Simulation summary

Within PET-MAD-S 1.6 (machine-learned potential), KN3 [R-3m] is found to have a shear modulus (Hill average) of 6.44 GPa, a Young's modulus (Hill average) of 17.27 GPa, an elastic constant C11 of 24.98 GPa, an elastic constant C12 of 7.74 GPa, an elastic constant C13 of 15.17 GPa and an elastic constant C33 of 51.97 GPa. Within MACE-MPA-0 (machine-learned potential), Cu2ZnHfSe4 [I-42m] is found to have a shear modulus (Hill average) of 14.75 GPa, a Young's modulus (Hill average) of 40.86 GPa, an elastic constant C11 of 73.36 GPa, an elastic constant C12 of 53.27 GPa, an elastic constant C13 of 51.09 GPa and an elastic constant C33 of 74.67 GPa. Within PET-MAD-S 1.6 (machine-learned potential), Y2SSe2 [C2/m] is found to have a shear modulus (Hill average) of 32.95 GPa, a Young's modulus (Hill average) of 79.49 GPa, a Poisson's ratio (Hill average) of 0.206, a longitudinal speed of sound in a polycrystal of 4.491 km/s, a transverse speed of sound in a polycrystal of 2.732 km/s and an elastic Debye temperature of 297.1 K. Within PET-OMAD-S (machine-learned potential), Au2CuSbS4 [I-42m] is found to have a shear modulus (Hill average) of 4.54 GPa, a Young's modulus (Hill average) of 13.35 GPa, an elastic constant C11 of 76.18 GPa, an elastic constant C12 of 71.77 GPa, an elastic constant C13 of 72.65 GPa and an elastic constant C33 of 90.27 GPa.